Calculated properties

We ran r2SCAN on SrIrSi2 (Cmcm) and found that its heat of formation is -0.74 eV per atom.
When CeBS3 (Pna2_1, No. 33) is calculated with r2SCAN, the density-of-states mass of conduction electrons is 24 m_e, the 300 K effective density of conduction-band states N_C is 2.9e+21 per cm³, the energy separation to the next conduction band of the same spin is 0.00 eV, the separation between the spin-up and spin-down conduction band minima is 0.62 eV, the m*_DOS,h is 30 m_e and the effective density of states in the valence band at 300 K is 4.1e+21 per cm³.
We ran r2SCAN on PtPd3Ni3 (R-3, No. 148) and found that its PDOS(E_F) of nickel 3d orbitals per eV per atom of Ni is 1.18, its PDOS(E_F) of palladium 4d orbitals per eV per atom of Pd is 0.61 and its PDOS(E_F) of platinum 5d orbitals per eV per atom of Pt is 0.58.
When KNaTa2O6 (P4/mmm) is calculated with r²SCAN + spin-orbit coupling, the SOC-induced valence-band spin splitting is 0.00 meV, the valence-band spin-splitting coefficient α is 0.00 eV Å, the Δ_SO (conduction band) is 0.44 eV, the CB spin splitting is 0.00 meV and the spin-splitting strength α in the conduction band is 0.00 eV Å.
We ran r²SCAN+rVV10 on C14H8BrFe2NO6S2 (P-1, No. 2) and found that its ⟨V_Bader⟩(N) is 10.9 Å³, its ⟨V_Bader⟩(H) is 5.9 Å³, its ⟨V_Bader⟩(Fe) is 9.5 Å³, its ⟨V_Bader⟩(C) is 10.0 Å³, its ⟨V_Bader⟩(O) is 19.7 Å³ and its ⟨V_Bader⟩(S) is 23.5 Å³.
When C4H14Cl2N2O (C2/c, No. 15) is calculated with r²SCAN+rVV10 shifted to the HSE06 gap, the static refractive index n(0) is 1.63, the high-frequency dielectric constant is 2.65, the real part of the complex refractive index at 589 nm is 1.64, the long-wavelength birefringence is 0.034, the birefringence value (Δn) at λ = 589 nm is 0.036 and the Abbe's number is 58.
When Ti6NS2 (C2/m, No. 12) is calculated with r2SCAN, the abs(C_Q) for S is 4.39 MHz and the highest S NQR frequency is 2.20 MHz.
We ran r²SCAN + spin-orbit coupling on Li5NpN4 (Immm) and found that its SOC-induced valence-band spin splitting is 0.00 meV, its valence-band spin-splitting coefficient α is 0.00 eV Å, its CB spin splitting is 0.00 meV and its spin-splitting strength α in the conduction band is 0.00 eV Å.
We ran r²SCAN+rVV10 on Y6GeSb2Se3 (C2/m, No. 12) and found that its minimum yttrium–germanium bond distance d_min is 2.85 Å, its minimum yttrium–selenium bond distance d_min is 2.90 Å and its minimum yttrium–antimony bond distance d_min is 3.00 Å.
We ran r²SCAN + spin-orbit coupling on PtCo3 (P4/mmm, No. 123) and found that its magnetic anisotropy constant K is -2.22 MJ/m³, its magnetocrystalline energy is -0.22 meV per magnetic atom and its net spin magnetization is 1.48 T. As measured, PtCo3 (hexagonal, P63/mmc) has a saturation magnetisation of 1.382 T. As measured, PtCo3 (phase not stated) has a magnetic anisotropy constant of 2 MJ/m³ (298 K).
When Y3Au4Si4 (Immm) is calculated with r2SCAN, the heat of formation is -0.79 eV per atom.
When C11H8Cl4N3ORe (P-1, No. 2) is calculated with r²SCAN+rVV10, the effective mass of electrons at an angle of 14° to the crystallographic c axis is 3.5 m_e, the electron effective mass m* along a direction tilted 14° from the reciprocal axis b* is 6.8 m_e and the m_e* (12° from [100]) is 23 m_e.
When C18H17NO (P-1) is calculated with r²SCAN+rVV10, the C24 is -1.7 GPa, the C25 is 0.8 GPa, the C26 is -1.7 GPa, the C34 is -0.1 GPa, the C35 is -0.9 GPa and the C36 is -0.7 GPa.
We ran r2SCAN on BaNa2SiO4 (I-42m, No. 121) and found that its V_zz at the Na nucleus is 2.46 ×10²¹ V/m², its EFG asymmetry parameter η at the Na site is 0.00, its abs(C_Q) for Na is 6.18 MHz, its highest Na NQR frequency is 3.09 MHz, its V_zz at the Ba nucleus is -8.89 ×10²¹ V/m² and its EFG asymmetry parameter η at the Ba site is 0.00.
We ran r2SCAN on Sm2Ta2O7Cl2 (C2/m) and found that its electron occupation of the 3p subshell per chlorine atom is 5.4 and its normalized first moment of the occupied Cl 3p projected density of states about the VBM is -1.40 eV.
When AgH2As3O9 (P-1, No. 2) is calculated with r²SCAN shifted to the HSE06 gap, the static refractive index n(0) is 1.79, the high-frequency dielectric constant is 3.20, the real part of the complex refractive index at 589 nm is 1.82, the long-wavelength birefringence is 0.041, the birefringence value (Δn) at λ = 589 nm is 0.054 and the Abbe's number is 28.
When CrNdO3 (Pnma, No. 62) is calculated with r²SCAN+U shifted to the HSE06 gap, the n (E ∥ a, λ = 589 nm) is 2.19, the n (E ∥ b, λ = 589 nm) is 2.17 and the real part of the refractive index for E ∥ c at 589 nm is 2.20.
When Sn3GaNi12 (P4/mmm, No. 123) is calculated with r2SCAN, the bulk modulus B is 189 GPa.
When Sc2SiS (R-3m, No. 166) is calculated with r2SCAN, the C11 is 130 GPa, the C12 is 57.9 GPa, the C13 is 59.8 GPa, the C33 is 157 GPa, the C44 is 73.9 GPa and the C14 is 17.9 GPa.
When TiInBa2O6 (Fm-3m, No. 225) is calculated with r2SCAN, the minimum titanium–oxygen bond distance d_min is 1.96 Å, the minimum indium–oxygen bond distance d_min is 2.16 Å and the minimum barium–oxygen bond distance d_min is 2.91 Å.
When BiAu5 (Cmmm, No. 65) is calculated with r2SCAN, the spectral reflectance R(λ) at 450 nm is 61 %, the spectral reflectance R(λ) at 550 nm is 72 %, the spectral reflectance R(λ) at 633 nm is 73 % and the spectral reflectance R(λ) at 650 nm is 73 %.
We ran r2SCAN on Mo6Fe3NiN2 (P21) and found that its ⟨V_Bader⟩(Mo) is 13.8 Å³, its ⟨V_Bader⟩(Fe) is 12.2 Å³, its ⟨V_Bader⟩(Ni) is 12.8 Å³ and its ⟨V_Bader⟩(N) is 8.4 Å³.
When Cu2CoLa8 (C2/m, No. 12) is calculated with r2SCAN, the C11 is 51.9 GPa, the C12 is 24.3 GPa, the C13 is 26.7 GPa, the C22 is 47.7 GPa, the C23 is 27.5 GPa and the C33 is 49.9 GPa.
When YGaSi (I41md) is calculated with r2SCAN, the electron occupation of the 3p subshell per silicon atom is 2.9 and the DOS-weighted average of E − E_F over occupied Si 3p states is -4.03 eV.